Mg6PdRh2 (P-3m1) / PET-OMAD-S (machine-learned potential) / bulk elastic modulus 77 GPa
GaPd9Sn2 (I4mm), neutral V_Sn center (site 2 of 2), 24 atoms/cell / r²SCAN / mean outward relaxation of the nearest neighbours around the defect -0.025 Å / max. displacement of host atoms 0.095 Å
AlAu2Ti (P4/mmm) / PBEsol+SOC / mean density of states in a window of roughly ±0.2 eV centred on EF 0.617 states/eV per atom / highest spin magnetic moment among all atomic sites 0.659 μB / largest orbital moment magnitude on any atom 0.013 μB
NbAu2 (P6/mmm), Al substituting for Nb, 1 in 9 / PBEsol+D3(BJ)+SOC / mean density of states in a window of roughly ±0.4 eV centred on EF 0.397 states/eV per atom
CrHfCN (Cm), Mn substituting for Cr, 1 in 8 / r²SCAN / ΔE_sub 0.74 eV
LaIr2Al3 (Cmcm), (110) surface, 18.5 Å film / HSE / calculated band gap 0.00 eV
Sr3GeO5 (P-43m), neutral Ge vacancy, 36-atom cell, from the pure elements / HSE / ΔEf 10.42 eV
CsK2Na4RbSe4 (I4mm) / GGA-PBEsol / average volume per atom 30.1 Å³ per atom
(11-20) Al2CNTa4 surface (P-3m1), slab thickness = 7.5 Å / GGA-PBEsol / calculated band gap 0.00 eV
(11-20) C2GaSeTi4 surface (P-6m2), slab thickness = 4.7 Å / r2SCAN+D3(BJ)-ATM / work function 3.87 eV
In3Zr5 (P63/mcm), neutral O_i center, 32 atoms/cell / HISS / mean density of states in a window of roughly ±0.4 eV centred on EF 0.672 states/eV per atom
BiCoCuSn (P3m1), neutral V_Bi center, 36-atom cell, μi = μi(pure element) / PET-OMat-S (machine-learned potential) / ΔEf 2.00 eV